formula  case  functional  remark  net Mo gain per ALD cycle at a substrate temperature of 300 °C [atoms/nm²]
deposition of molybdenum on Mo(110) by thermal ALD cycles of MoOF<sub>4</sub>/AlH<sub>3</sub>(N(CH<sub>3</sub>)<sub>3</sub>)  doses: 10 Pa for 2 s then 100 Pa for 10 s, with 5 s purges  a mean-field microkinetic model on rev-vdW-DF2 (worse than guessing on published processes)  this model missed its lab check; some by-products' volatility is assumed; saturation is unsure, as dense layers rebuild the surface; by-products leave only because the model's crowding weakens their binding; the cycles deposit an excess of the co-reactant's metal, with solid Al2O3 favoured; the co-reactant alone keeps depositing its own metal; the outcome rests on a by-product's vapour pressure, which is very unsure; the cycles swing, perhaps falsely, and their mean is taken  0.056